DFT results

With DFT (LDA), we obtain for tetragonal (P42/nmc) Hf0.5Zr0.5O2 with Al on 12.5% of the cation sites and Mo on 6.25% of the cation sites (stress-free, one quasi-random Hf13Zr13Al4Mo2O64 cell) (remark: not checked against measurements; the tetragonal cell is distorted, and is tetragonal only on average) a calculated band gap (counting any defect levels) of 2.22 eV.
Calculations on polar orthorhombic (Pca21) ZrO2 with Sr on 6.25% of the cation sites and compensating vacancies on 3.12% of the O sites (clamped to the polar phase's (111) plane at -2% biaxial strain, in its own lowest orientation, one quasi-random Zr30Sr2O62 cell) with r2SCAN+rVV10 yield a volume per cation site of 33.82 Å^3 and an average in-plane normal stress, (σ1 + σ2)/2, tension positive of -6.7 GPa.
With optB88-vdW//rev-vdW-DF2, we obtain for the reaction AlH2(dmap)* → AlH(dmap)* + H* on Al-terminated Ni2Al3(10-11) (dmap: 1-dimethylamino-2-propoxide) (remark: the same calculation in rev-vdW-DF2 missed its lab check) an activation energy from the adsorbed reactant of 0.54 eV and a transition-state energy referenced to the vapour-phase reactant of -2.00 eV.
Calculations on a shorted capacitor of wurtzite Zn0.67Mg0.33O (0001) between Al-ended NiAl(001) electrodes (8 cation planes thick, ordered alloy with zigzag chains of the rarer cation, CsCl-type NiAl strained to fit the film, single domain, planes counted from the interface that the polarization points away from) with r2SCAN+rVV10 (remark: not checked against measurements; an interface reacted) yield a layer-projected DOS at the Fermi energy, cation layer 7 of 0.016 per eV per cation and a layer-projected DOS at the Fermi energy, cation layer 8 of 0.052 per eV per cation.
Calculations on the band of the bend of OH bonded to Al and Hf (the higher in wavenumber of 2 such; one mode per cell) at the reacting site after the step O-H* + AlEt3 → O-AlEt2* + C2H6 on hydroxylated monoclinic HfO2(-111), with 2.3 terminal OH and 2.3 bridging OH per nm² (1.3 nm² cell) with rev-vdW-DF2 (remark: such values missed their lab check in r2SCAN+rVV10; the product may have lower forms) yield a harmonic frequency of 944 1/cm.
Calculations on F at an interstitial site in amorphous In-Ga oxide (In:Ga = 1:5 at. ratio) (mean over 5 sites with 2 Ga around the defect's anion) with hybrid DFT (HSE06) (remark: a learned potential made the glass; not checked against measurements; a lower hop is often missed; one hop doesn't show how mobile it is) yield a lowest F hopping barrier, q = -1 of 1.07 eV.
Calculations on substitutional Cl at the O site in amorphous InGaZnO4 quenched at 270 K/ps (O site with bonds of 1.83 Å to Ga, 2.02 Å to Zn, and 2.14 and 2.21 Å to In before substitution) with DFT (r2SCAN) (remark: a learned potential made the glass; not checked against measurements; one site in one model) yield a Fermi level, counted upwards from the conduction band minimum, at which the ion takes two electrons and parts into a neutral O vacancy and a distant ion (charge +1) of -0.19 eV.
With ωB97M-V//ωB97X-D3(BJ), we obtain for the gas-phase reaction W(CH3)5(NH2) + NH3 → W(CH3)4(NH2)2 + CH4 a κ_Eck at 100 °C for the highest-lying TS of 5, a κ_Eck at 200 °C for the highest-lying TS of 2.5, a κ_Eck at 300 °C for the highest-lying TS of 1.8 and a κ_Eck at 400 °C for the highest-lying TS of 1.5.
Calculations on the reaction Si-O + CH3OH → Si-OCH3 + H-O of one molecule with one Si-O bond in porous organosilicate glass (SiCOH) with two methyl groups to three Si (modelled as Si27C18O45H54) (at one 1.61 Å bond picked as typical, with the attacked Si bonded to 4 O, and the leaving O to 2 Si at an angle of 143° to the bond) with PBE0-D3(BJ) on r2SCAN+rVV10 geometries (remark: not checked against measurements; the glass is a bond-switching model) yield a relative energy ΔE of the reactant complex (free gas + empty glass = 0) of -0.49 eV.
Calculations on Li migration by the vacancy mechanism in NbN (P-6m2) (on Nb's site, paired with a vacancy of Nb) with optB86b-vdW on r2SCAN geometries (remark: the same calculation in r2SCAN missed its lab check) yield a Q at fixed vacancy concentration of 1.63 eV.
With r2SCAN ΔSCF on r2SCAN+rVV10 geometries, we obtain for a C atom (in C6H18N3Si; bonded to 3 H and N; C-N 1.48 Å; one of 5 alike) of reacted SiH(NMe2)3 (split into C6H18N3Si (on Pt) and H (on Pt)) on clean Pt(111) (areal coverage of 0.94 per square nanometer) (remark: its lab check passed, but had no case like this; other products may be lower) a C 1s core-level binding energy relative to EF (calibrated against one experimental peak) of 285.38 eV.
Calculations on an N atom (in NH2; bonded to 2 H, and to 3 Ti of the surface) of the adsorbed product of the step NH3 → NH2* + H* (NH3 dissociates at a bond to H) on clean Ti(0001) (areal coverage of 0.84 per square nanometer) with r2SCAN on r2SCAN+rVV10 geometries (remark: the product may have lower forms) yield an initial-state Bader charge of N (no core hole) of -1.54 e, a N Bader charge (core-hole state, incl. hole charge) of -1.43 e and an adsorbate Bader electron gain in the core-hole state (overstates charge transfer) of 0.51.
Calculations on the substitutional-interstitial Si-C pair (Si on the Mo site) in cubic molybdenum (Im-3m) (3.54 Å pair in a 108-site cell, 2 host atoms common to both first shells, C–Mo coordination number 6) with DFT (r2SCAN) yield a shortest C-Mo interatomic distance of 1.95 Å.
With RPBE//rev-vdW-DF2, we obtain for the reaction Ir(EtCp)(chd)* → Ir(chd)* + (EtCp)* on Ir(211) precovered with 5.5 H per nm² (1.82 nm² cell, chd: 1,3-cyclohexadiene) (remark: an adsorbate's ring lies on the surface, and has nearly left its metal) an activation energy from the adsorbed reactant of 0.15 eV.
With rev-vdW-DF2, we obtain for Al(CH3)2 adsorbed on Al-terminated γ-TiAl(110) precovered with 17.5 Al per nm² (slab cell with a surface area of 1.37 nm²) (remark: this method missed its lab check on clean surfaces; an adsorbed state may be short-lived) a formation energy w.r.t. Al(s) + CH4(g) + H2(g) of 0.79 eV and an E_ads − E_ads(clean surface), positive if weaker of 0.23 eV.
With PBEsol in Quantum ESPRESSO on r2SCAN+rVV10 geometries, we obtain for a shorted capacitor of polar (Pca21) ZrO2 (001) between SrO-ended SrVO3(001) electrodes (8 cation planes thick, cubic perovskite SrVO3 strained to fit the film, abrupt single-domain model, polarization counted from cubic fluorite) (remark: the same calculation in HSE06 missed its lab check; the electrode is strained by up to 6.3%; sensitive to spin) an EC − EF at the interface that the polarisation points away from of 1.19 eV, an EC − EF at the interface that the polarisation points towards of 1.76 eV, a hole Schottky barrier height with polarization pointing away from the interface of 2.65 eV and a depth of the valence-band maximum below the electrode Fermi level (P toward the interface) of 2.08 eV.